Relaxed structures from a DFT study of these cases:
- an O vacancy with added 2 H near the interface of SiO2 on Si(001) (model 2)
- an O vacancy near the interface of SiO2 on Si(001) (model 2)

They can include metastable forms and reference structures, such as a clean host or a free molecule. Learned potentials proposed many of the starting structures, and made any amorphous part.

A periodic cell (H8O83Si167), relaxed in r2SCAN:
258
Lattice="12.1738 0 0 0 12.1738 0 0.0833 -0.0539 29.9199" pbc="T T T"
H 12.133 8.158 0.071
Si 9.11 6.962 0.283
Si 7.056 10.736 0.534
Si 4.104 5.228 0.683
O 7.871 7.935 0.69
Si 0.944 0.395 0.824
O 8.617 5.582 0.97
H 3.509 1.219 1.13
Si 10.073 3.006 1.106
O 3.82 6.773 1.069
Si 11.198 7.757 1.138
Si 4.894 1.742 1.23
Si 0.04 4.093 1.208
O 2.051 11.407 1.15
Si 10.928 11.632 1.281
O 2.977 9.083 1.897
Si 7.319 8.845 1.957
Si 6.15 0.039 2.206
Si 1.137 2.327 2.298
Si 8.744 4.578 2.257
Si 4.738 3.741 2.382
Si 3.532 7.634 2.426
Si 9.924 1.142 2.488
Si 12.072 6.048 2.481
Si 11.007 9.653 2.498
Si 2.517 10.552 2.465
Si 6.74 4.256 3.544
Si 5.586 7.986 3.507
Si 7.928 0.65 3.635
Si 9.034 9.181 3.634
Si 4.359 11.481 3.616
Si 2.955 2.992 3.688
Si 1.801 6.662 3.728
Si 10.285 5.444 3.837
Si 11.65 1.804 3.879
Si 0.647 10.219 3.851
Si 6.126 6.112 4.899
Si 3.675 1.147 4.978
Si 7.305 2.461 4.996
Si 4.933 9.698 5.018
Si 8.488 10.986 5.024
Si 2.392 4.821 5.065
Si 9.638 7.337 5.051
Si 0.048 12.102 5.14
Si 10.973 3.64 5.17
Si 1.219 8.418 5.183
Si 4.29 5.465 6.315
Si 1.893 0.554 6.426
Si 5.481 1.815 6.353
Si 9.106 3.02 6.43
Si 7.851 6.69 6.405
Si 11.495 7.877 6.44
Si 3.101 9.081 6.411
Si 6.698 10.347 6.405
Si 10.33 11.532 6.407
Si 0.615 4.257 6.497
Si 6.086 -0.003 7.74
Si 4.875 3.644 7.72
Si 3.673 7.257 7.749
Si 9.729 1.181 7.766
Si 1.244 2.386 7.779
Si 8.49 4.86 7.766
Si 12.133 6.077 7.822
Si 7.27 8.517 7.767
Si 10.927 9.718 7.784
Si 2.475 10.907 7.778
Si 7.908 0.572 9.112
Si 11.574 1.766 9.12
Si 3.059 3.027 9.12
Si 6.677 4.237 9.127
Si 1.823 6.704 9.123
Si 5.455 7.903 9.132
Si 9.095 9.109 9.123
Si 0.61 10.321 9.114
Si 4.283 11.559 9.122
Si 10.306 5.449 9.155
Si 3.656 1.191 10.491
Si 7.274 2.377 10.466
Si 10.929 3.587 10.462
Si 2.428 4.863 10.458
Si 6.083 6.086 10.477
Si 9.708 7.305 10.487
Si 1.211 8.523 10.505
Si 4.856 9.742 10.489
Si 8.509 10.932 10.489
Si 12.18 12.12 10.509
Si 9.101 2.95 11.812
Si 0.584 4.239 11.784
Si 4.255 5.474 11.818
Si 7.892 6.718 11.849
Si 11.525 7.928 11.846
Si 6.678 10.355 11.84
Si 1.845 0.553 11.868
Si 5.468 1.782 11.867
Si 3.028 9.175 11.863
Si 10.345 11.49 11.864
Si 1.234 2.428 13.128
Si 8.478 4.813 13.09
Si 12.095 6.058 13.12
Si 3.663 7.325 13.142
Si 9.693 1.122 13.202
Si 4.882 3.647 13.174
Si 7.328 8.586 13.215
Si 10.956 9.708 13.314
Si 2.411 10.932 13.342
Si 6.01 12.113 13.258
Si 11.585 1.778 14.434
Si 1.766 6.729 14.369
Si 3.058 3.028 14.495
Si 6.717 4.257 14.524
Si 10.247 5.417 14.46
Si 5.492 7.953 14.509
Si 7.849 0.502 14.583
Si 9.112 9.146 14.697
Si 4.24 11.496 14.746
Si 0.575 10.332 14.751
Si 2.506 4.973 15.677
Si 7.371 2.423 15.835
Si 10.95 3.582 15.754
Si 6.321 6.193 15.811
Si 9.372 7.098 15.873
Si 12.131 0.125 15.998
Si 3.635 1.277 15.962
Si 1.113 8.337 15.962
Si 4.826 9.567 16.11
Si 8.463 10.967 16.138
O 7.836 6.642 16.433
Si 0.576 4.471 16.938
Si 4.178 6.033 17.009
Si 9.336 2.561 17.143
Si 11.446 7.277 17.142
Si 10.084 0.24 17.221
Si 5.537 1.986 17.19
Si 1.759 0.894 17.342
Si 3.16 8.224 17.27
Si 6.718 9.971 17.527
O 12.091 5.84 17.595
O 5.288 3.343 18.054
H 2.135 11.93 18.219
O 5.994 0.864 18.265
Si 1.411 2.987 18.504
O 9.135 3.32 18.601
O 11.281 8.056 18.553
Si 4.218 4.395 18.665
O 2.899 8.547 18.865
O 2.856 3.575 19.006
Si 6.001 11.614 19.016
O 9.878 10.154 19.214
Si 7.219 8.399 19.32
O 6.165 7.144 19.404
O 8.77 7.849 19.431
Si 10.469 11.65 19.388
Si 10.191 8.624 19.579
O 4.51 11.364 19.615
O 0.43 2.959 19.797
O 12.043 11.682 19.836
O 4.8 4.952 20.065
Si 8.863 3.227 20.196
O 7.05 11.706 20.255
O 7.854 2.005 20.509
Si 2.849 8.351 20.473
H 6.97 9.191 20.547
O 9.633 0.115 20.624
Si 5.297 6.399 20.577
O 2.309 0.083 20.773
O 8.161 4.561 20.786
O 3.995 7.297 20.941
O 1.365 7.898 20.937
Si 8.102 0.49 21.015
O 10.261 2.952 20.964
O 10.901 8.61 21.022
Si 3.612 11.29 20.953
Si 0.732 12.128 21.147
Si 11.842 2.775 21.204
O 3.147 9.765 21.18
O 0.105 1.315 21.748
O 6.245 6.074 21.848
Si 12.149 7.899 21.772
O 11.67 6.37 21.951
Si 7.387 4.952 22.175
O 4.512 11.714 22.216
O 0.098 3.837 22.327
O 0.673 10.989 22.264
H 7.935 0.355 22.463
O 6.758 3.586 22.817
Si 12.063 5.26 23.042
H 8.333 5.548 23.118
O 0.13 8.66 23.204
O 5.153 1.589 23.627
Si 0.114 10.243 23.564
Si 4.683 0.05 23.733
O 1.286 5.728 23.692
O 10.796 10.814 23.827
Si 6.249 2.688 24.062
O 10.957 5.252 24.213
O 5.794 11.39 24.546
O 3.259 12.028 24.49
O 8.279 10.641 24.732
O 7.469 1.888 24.776
O 1.084 10.536 24.832
O 6.422 8.869 24.94
O 9.745 3.133 24.951
O 3.451 5.42 24.957
O 5.926 6.275 25.03
O 5.513 3.682 25.099
Si 9.788 11.079 25.06
Si 1.858 5.402 25.154
Si 6.798 10.398 25.306
O 9.717 0.5 25.372
Si 8.901 1.89 25.53
O 1.372 3.895 25.549
Si 10.328 4.54 25.515
Si 4.912 5.107 25.508
Si 2.495 11.011 25.485
O 3.425 9.726 25.817
Si 6.192 7.611 25.907
O 9.206 5.531 26.136
O 1.346 6.551 26.188
O 10.341 10.099 26.221
H 11.288 4.303 26.588
O 0.601 1.537 26.78
O 3.065 2.287 26.843
Si 1.563 2.868 26.799
O 7.479 7.367 26.854
O 4.906 7.867 26.852
O 6.729 10.572 26.936
O 2.228 11.685 26.927
O 8.67 2.193 27.101
O 4.797 5.12 27.125
H 3.834 2.742 27.203
Si 3.809 8.985 27.216
Si 8.343 6.102 27.367
O 12.089 8.479 27.48
Si 1.165 7.409 27.559
Si 11.185 9.845 27.565
Si 0.973 0.204 27.664
O 7.362 4.898 27.847
O 12.041 11.205 27.8
O 2.498 8.29 27.853
O 5.572 2.926 28.117
O 1.15 3.729 28.09
Si 5.838 4.527 28.2
O 5.548 0.291 28.263
O 4.5 10.018 28.269
Si 5.893 10.866 28.325
O 9.329 0.126 28.519
Si 8.875 1.677 28.602
O 9.257 6.622 28.599
O 0.995 6.293 28.738
O 10.076 9.764 28.771
Si 5.898 1.653 29.078
O 1.278 0.723 29.173
Si 1.339 4.781 29.282
O 7.485 1.732 29.422
O 9.885 2.64 29.416
O 5.501 5.14 29.645
Si 9.439 11.057 29.597
O 2.906 4.669 29.742

A periodic cell (H8O83Si167, charge +1, net moment 1 μB), relaxed in r2SCAN:
258
Lattice="12.1738 0 0 0 12.1738 0 0.0833 -0.0539 29.9199" pbc="T T T"
H 12.096 8.152 0.067
Si 9.1 6.979 0.36
Si 7.08 10.732 0.56
Si 4.14 5.223 0.669
Si 0.972 0.402 0.834
O 7.829 7.877 0.797
O 8.674 5.524 0.913
H 3.531 1.217 1.109
Si 10.105 2.997 1.119
O 3.861 6.768 1.058
O 2.073 11.407 1.145
Si 4.916 1.737 1.228
Si 0.064 4.094 1.249
Si 11.204 7.764 1.172
Si 10.956 11.637 1.289
O 2.992 9.08 1.879
Si 7.311 8.861 2.024
Si 6.167 0.04 2.219
Si 1.163 2.324 2.318
Si 8.767 4.568 2.256
Si 4.762 3.74 2.373
Si 3.551 7.633 2.415
Si 9.945 1.137 2.496
Si 12.086 6.054 2.505
Si 11.018 9.667 2.517
Si 2.536 10.547 2.46
Si 6.758 4.269 3.539
Si 5.58 8.001 3.535
Si 7.946 0.659 3.644
Si 4.37 11.483 3.621
Si 2.982 2.999 3.693
Si 1.824 6.671 3.73
Si 9.049 9.2 3.663
Si 10.289 5.456 3.844
Si 11.667 1.809 3.889
Si 0.67 10.226 3.856
Si 6.14 6.119 4.904
Si 3.694 1.153 4.981
Si 7.321 2.474 4.997
Si 4.938 9.711 5.038
Si 8.502 11.004 5.044
Si 2.41 4.828 5.066
Si 9.65 7.347 5.064
Si 0.065 12.106 5.148
Si 10.984 3.649 5.173
Si 1.238 8.425 5.187
Si 4.305 5.472 6.319
Si 1.91 0.563 6.429
Si 5.499 1.823 6.355
Si 9.12 3.028 6.434
Si 7.862 6.697 6.413
Si 11.512 7.884 6.444
Si 3.11 9.091 6.425
Si 6.71 10.356 6.416
Si 10.348 11.542 6.419
Si 0.63 4.265 6.495
Si 6.101 0.007 7.745
Si 4.89 3.651 7.722
Si 9.745 1.191 7.773
Si 1.258 2.395 7.779
Si 8.504 4.867 7.77
Si 12.149 6.083 7.823
Si 3.687 7.263 7.753
Si 7.282 8.524 7.773
Si 10.942 9.724 7.788
Si 2.487 10.918 7.786
Si 7.923 0.58 9.115
Si 11.589 1.775 9.122
Si 3.073 3.035 9.12
Si 6.691 4.243 9.129
Si 1.837 6.71 9.124
Si 5.468 7.91 9.135
Si 9.109 9.115 9.125
Si 0.623 10.33 9.118
Si 4.297 11.568 9.125
Si 10.322 5.456 9.155
Si 3.669 1.199 10.491
Si 7.288 2.385 10.467
Si 10.944 3.595 10.463
Si 2.442 4.87 10.457
Si 6.095 6.092 10.477
Si 9.723 7.311 10.485
Si 1.225 8.531 10.505
Si 4.869 9.749 10.489
Si 8.523 10.939 10.488
Si 12.193 12.129 10.51
Si 9.116 2.957 11.811
Si 0.599 4.246 11.783
Si 4.267 5.479 11.818
Si 7.907 6.724 11.845
Si 11.539 7.935 11.843
Si 6.691 10.361 11.837
Si 1.859 0.559 11.865
Si 5.482 1.79 11.865
Si 3.042 9.181 11.861
Si 10.357 11.497 11.863
Si 1.25 2.434 13.123
Si 8.491 4.821 13.085
Si 12.108 6.066 13.116
Si 3.674 7.331 13.14
Si 9.706 1.128 13.199
Si 4.894 3.653 13.173
Si 7.343 8.591 13.209
Si 10.969 9.714 13.311
Si 2.424 10.938 13.338
Si 6.022 12.119 13.252
Si 11.601 1.784 14.424
Si 1.776 6.736 14.367
Si 3.071 3.032 14.494
Si 6.73 4.266 14.519
Si 10.259 5.426 14.454
Si 5.508 7.956 14.5
Si 7.859 0.507 14.576
Si 9.125 9.15 14.691
Si 0.589 10.336 14.745
Si 4.252 11.505 14.74
Si 10.966 3.589 15.738
Si 2.515 4.977 15.671
Si 7.378 2.429 15.825
Si 6.335 6.199 15.808
Si 9.383 7.104 15.869
Si 12.149 0.131 15.988
Si 3.647 1.281 15.964
Si 1.121 8.343 15.96
Si 4.839 9.573 16.091
Si 8.477 10.973 16.13
O 7.848 6.65 16.435
Si 0.585 4.478 16.929
Si 4.188 6.04 17
Si 9.353 2.557 17.112
Si 11.454 7.28 17.141
Si 10.102 0.245 17.204
Si 5.55 1.992 17.187
Si 3.175 8.236 17.248
Si 1.768 0.898 17.342
Si 6.724 9.979 17.512
O 12.101 5.844 17.593
O 5.291 3.345 18.058
H 2.138 11.937 18.226
O 6.022 0.876 18.265
Si 1.412 2.994 18.497
O 9.158 3.306 18.58
O 11.283 8.044 18.563
Si 4.216 4.399 18.653
O 2.936 8.583 18.844
O 2.854 3.584 19.008
Si 6.012 11.621 19.003
O 9.89 10.169 19.182
Si 7.215 8.416 19.308
O 6.172 7.148 19.388
O 8.767 7.871 19.446
Si 10.489 11.661 19.373
Si 10.191 8.643 19.566
O 4.519 11.39 19.61
O 0.426 2.982 19.796
O 12.057 11.679 19.849
O 4.795 4.959 20.059
Si 8.864 3.208 20.16
O 7.061 11.694 20.248
Si 2.865 8.381 20.444
O 7.856 1.995 20.497
Si 5.287 6.413 20.547
H 6.942 9.194 20.54
O 9.648 0.119 20.613
O 8.138 4.546 20.732
O 2.323 0.105 20.792
O 3.997 7.316 20.928
O 1.376 7.93 20.892
Si 3.627 11.307 20.947
Si 8.114 0.479 20.999
O 10.246 2.967 20.972
O 10.904 8.659 21.014
Si 0.744 -0.034 21.154
Si 11.833 2.779 21.19
O 3.157 9.784 21.175
O 0.105 1.329 21.747
Si 12.164 7.934 21.722
O 6.234 6.074 21.829
O 11.684 6.394 21.862
Si 7.336 4.917 22.093
O 4.539 11.711 22.214
O 12.228 3.848 22.334
O 0.692 11.016 22.291
H 7.95 0.352 22.451
O 6.755 3.563 22.788
Si 12.005 5.294 22.973
H 8.317 5.485 23.062
O 0.159 8.653 23.177
O 5.17 1.57 23.649
Si 0.145 10.229 23.567
Si 4.706 0.025 23.734
O 1.153 5.765 23.746
O 10.818 10.773 23.846
Si 6.252 2.683 24.052
O 10.79 5.335 24.079
O 3.288 11.992 24.493
O 5.828 11.383 24.554
O 7.506 1.93 24.772
Si 9.552 4.657 24.81
O 1.111 10.499 24.847
O 8.299 10.586 24.761
O 5.67 6.308 24.916
O 6.412 8.847 24.905
O 9.842 3.082 24.955
O 3.281 5.215 25.031
O 5.533 3.699 25.074
Si 9.808 11.033 25.072
Si 1.695 5.376 25.202
Si 6.806 10.366 25.313
O 9.727 0.462 25.366
Si 8.929 1.847 25.535
Si 4.799 5.059 25.488
Si 2.512 11.001 25.502
O 0.997 3.955 25.612
Si 6.134 7.564 25.816
O 3.444 9.723 25.878
O 1.287 6.574 26.22
O 10.368 10.073 26.246
O 9.607 5.431 26.457
O 2.972 2.571 26.574
O 7.538 7.154 26.565
O 0.519 1.531 26.823
Si 1.407 2.907 26.793
H 10.493 5.595 26.827
O 5.001 7.895 26.917
O 6.729 10.512 26.945
O 2.232 11.745 26.91
O 8.725 2.193 27.092
O 4.836 5.149 27.102
H 3.626 2.52 27.277
Si 3.852 8.98 27.267
Si 8.312 6.083 27.455
O 12.103 8.474 27.537
Si 1.186 7.413 27.611
Si 11.195 9.84 27.605
Si 0.966 0.207 27.684
O 7.39 4.822 27.8
O 12.065 11.187 27.834
O 2.547 8.25 27.882
O 5.545 2.894 28.09
O 1.096 3.7 28.152
Si 5.827 4.486 28.172
O 5.596 0.278 28.252
O 4.513 10.022 28.323
Si 5.924 10.848 28.35
O 9.337 0.129 28.532
Si 8.908 1.686 28.608
O 9.164 6.731 28.631
O 0.995 6.275 28.763
O 10.072 9.765 28.792
Si 5.92 1.643 29.077
O 1.312 0.732 29.177
Si 1.357 4.767 29.327
O 7.506 1.779 29.398
O 9.917 2.654 29.415
O 5.537 5.127 29.612
Si 9.451 11.067 29.625
O 2.945 4.668 29.709

A periodic cell (H8O83Si167, charge +2), relaxed in r2SCAN:
258
Lattice="12.1738 0 0 0 12.1738 0 0.0833 -0.0539 29.9199" pbc="T T T"
H 12.095 8.132 0.087
Si 9.09 6.961 0.37
Si 7.082 10.707 0.543
Si 4.142 5.202 0.653
Si 0.969 0.381 0.837
O 8.699 5.484 0.901
O 7.814 7.818 0.873
H 3.52 1.195 1.124
Si 10.112 2.972 1.117
O 3.839 6.736 1.077
Si 4.908 1.712 1.211
Si 0.068 4.081 1.244
Si 11.191 7.746 1.183
O 2.064 11.385 1.171
Si 10.954 11.615 1.302
O 2.973 9.053 1.91
Si 7.294 8.854 2.036
Si 6.166 0.017 2.204
Si 1.158 2.307 2.319
Si 8.768 4.544 2.25
Si 4.761 3.716 2.361
Si 3.539 7.605 2.425
Si 9.939 1.114 2.503
Si 12.076 6.033 2.509
Si 11.007 9.645 2.53
Si 2.528 10.526 2.477
Si 6.75 4.25 3.53
Si 7.935 0.641 3.643
Si 5.569 7.984 3.553
Si 4.373 11.467 3.624
Si 2.98 2.982 3.685
Si 1.805 6.643 3.744
Si 9.034 9.192 3.681
Si 10.279 5.437 3.848
Si 11.66 1.796 3.892
Si 0.651 10.208 3.874
Si 6.133 6.097 4.902
Si 3.689 1.135 4.98
Si 7.311 2.458 4.994
Si 4.922 9.693 5.045
Si 2.408 4.801 5.068
Si 9.637 7.328 5.064
Si 8.487 10.993 5.055
Si 10.976 3.632 5.179
Si 1.228 8.4 5.194
Si 0.051 12.089 5.157
Si 4.294 5.457 6.32
Si 1.902 0.556 6.429
Si 5.489 1.811 6.355
Si 9.105 3.016 6.433
Si 7.845 6.683 6.418
Si 3.092 9.08 6.435
Si 6.695 10.347 6.427
Si 10.334 11.533 6.432
Si 0.62 4.253 6.497
Si 11.49 7.871 6.451
Si 4.88 3.636 7.721
Si 6.081 -0.005 7.754
Si 9.729 1.183 7.778
Si 1.25 2.381 7.782
Si 8.494 4.854 7.769
Si 12.143 6.07 7.823
Si 3.674 7.243 7.755
Si 7.265 8.508 7.776
Si 10.927 9.706 7.794
Si 2.468 10.902 7.791
Si 7.906 0.576 9.119
Si 11.575 1.773 9.12
Si 3.061 3.032 9.118
Si 6.672 4.239 9.128
Si 1.818 6.708 9.126
Si 5.443 7.905 9.14
Si 9.086 9.109 9.132
Si 0.607 10.325 9.124
Si 4.277 11.565 9.131
Si 10.303 5.452 9.153
Si 3.651 1.194 10.492
Si 7.272 2.383 10.464
Si 10.934 3.591 10.459
Si 2.429 4.863 10.454
Si 6.08 6.085 10.475
Si 9.708 7.3 10.486
Si 1.207 8.52 10.51
Si 4.846 9.735 10.497
Si 8.503 10.93 10.491
Si 12.173 12.123 10.507
Si 9.096 2.962 11.806
Si 0.579 4.25 11.778
Si 4.24 5.484 11.816
Si 7.877 6.728 11.844
Si 11.515 7.942 11.842
Si 6.667 10.363 11.838
Si 1.839 0.562 11.861
Si 5.465 1.793 11.863
Si 3.012 9.186 11.87
Si 10.34 11.498 11.858
Si 1.234 2.435 13.115
Si 8.473 4.824 13.078
Si 12.086 6.066 13.109
Si 3.656 7.327 13.149
Si 9.688 1.128 13.188
Si 4.879 3.659 13.162
Si 7.326 8.589 13.212
Si 6.003 12.122 13.248
Si 10.946 9.717 13.31
Si 2.399 10.943 13.34
Si 11.581 1.789 14.414
Si 10.232 5.438 14.446
Si 1.734 6.757 14.368
Si 3.049 3.04 14.489
Si 6.701 4.276 14.517
Si 5.479 7.977 14.503
Si 7.845 0.512 14.57
Si 9.105 9.162 14.692
Si 0.563 10.349 14.742
Si 4.234 11.517 14.733
Si 10.947 3.597 15.717
Si 2.512 4.994 15.653
Si 7.369 2.437 15.809
Si 6.316 6.212 15.805
Si 9.364 7.114 15.869
Si 12.125 0.137 15.981
Si 3.631 1.288 15.957
Si 1.089 8.36 15.966
Si 4.82 9.595 16.094
Si 8.455 10.98 16.132
O 7.828 6.658 16.42
Si 0.566 4.482 16.905
Si 4.159 6.066 16.99
Si 9.339 2.56 17.108
Si 10.087 0.245 17.206
Si 5.54 2.006 17.181
Si 11.425 7.287 17.154
Si 3.148 8.266 17.248
Si 1.749 0.9 17.33
Si 6.703 9.998 17.518
O 12.09 5.848 17.562
O 5.283 3.376 18.017
H 2.133 11.942 18.209
O 6.016 0.897 18.255
Si 1.391 2.994 18.482
O 9.144 3.312 18.559
Si 4.196 4.408 18.632
O 11.242 8.018 18.582
O 2.898 8.619 18.829
O 2.844 3.571 18.961
Si 6.001 11.647 19.011
O 9.894 10.167 19.173
Si 7.177 8.425 19.317
O 6.122 7.168 19.352
Si 10.485 11.659 19.378
O 8.729 7.891 19.455
Si 10.163 8.642 19.593
O 4.51 11.424 19.609
O 0.39 2.998 19.756
O 12.058 11.693 19.822
O 4.747 4.983 20.029
Si 8.838 3.238 20.149
O 7.067 11.707 20.234
Si 2.827 8.414 20.439
O 7.851 2.005 20.478
Si 5.244 6.435 20.529
H 6.885 9.208 20.54
O 9.646 0.128 20.605
O 8.086 4.574 20.661
O 2.314 0.139 20.766
O 3.953 7.337 20.897
O 1.337 7.967 20.871
Si 8.113 0.497 20.998
O 10.227 3.009 20.95
O 10.874 8.653 21.035
Si 3.615 11.342 20.953
Si 0.736 -0.009 21.136
Si 11.814 2.811 21.174
O 3.143 9.815 21.159
O 0.081 1.351 21.707
Si 12.148 7.943 21.748
O 6.187 6.102 21.795
O 11.69 6.407 21.912
Si 7.361 5.006 22.062
O 4.52 11.749 22.217
O 0.075 3.872 22.295
O 0.691 11.038 22.264
H 7.949 0.366 22.447
O 6.819 3.65 22.793
H 8.359 5.699 22.878
Si 12.003 5.285 23.016
O 0.179 8.684 23.182
O 5.282 1.591 23.609
Si 0.18 10.261 23.565
Si 4.764 0.068 23.731
O 1.186 5.734 23.754
O 10.863 10.808 23.87
Si 6.351 2.723 24.039
O 10.819 5.269 24.121
O 5.884 11.384 24.51
O 3.365 12.054 24.538
O 7.612 1.958 24.728
Si 9.502 4.595 24.804
O 1.183 10.537 24.811
O 8.346 10.573 24.75
O 5.734 6.304 24.905
O 6.449 8.847 24.888
O 3.341 5.209 25.032
O 9.998 3.048 25.097
O 5.572 3.68 25.081
Si 9.845 11.03 25.097
Si 1.749 5.341 25.199
Si 6.847 10.365 25.285
O 9.755 0.438 25.443
Si 4.865 5.06 25.475
Si 2.574 11.024 25.498
Si 8.999 1.857 25.567
O 1.116 3.897 25.608
Si 6.196 7.562 25.805
O 3.5 9.733 25.851
O 1.325 6.522 26.24
O 10.4 10.041 26.253
O 9.684 5.452 26.528
O 7.587 7.173 26.572
O 0.539 1.501 26.833
O 2.972 2.383 26.805
Si 1.434 2.871 26.827
H 10.576 5.637 26.867
O 5.044 7.888 26.894
O 6.755 10.523 26.921
O 2.256 11.703 26.93
O 8.658 2.147 27.122
O 4.881 5.137 27.097
Si 3.893 8.97 27.232
H 3.702 2.816 27.255
Si 8.389 6.096 27.438
O 12.141 8.453 27.549
Si 1.227 7.396 27.604
Si 11.228 9.814 27.608
Si 0.994 0.181 27.688
O 7.442 4.859 27.838
O 2.587 8.242 27.85
O 12.087 11.165 27.856
O 5.609 2.915 28.107
O 1.052 3.721 28.143
O 5.617 0.275 28.245
Si 5.889 4.51 28.175
O 4.543 10.009 28.306
Si 5.941 10.847 28.313
O 9.345 0.101 28.555
Si 8.896 1.656 28.623
O 9.16 6.788 28.66
O 1.041 6.291 28.796
O 10.104 9.739 28.804
Si 5.935 1.64 29.066
O 1.316 0.709 29.194
Si 1.363 4.766 29.316
O 9.919 2.617 29.429
O 7.512 1.733 29.456
O 5.547 5.137 29.617
Si 9.467 11.032 29.622
O 2.95 4.63 29.704
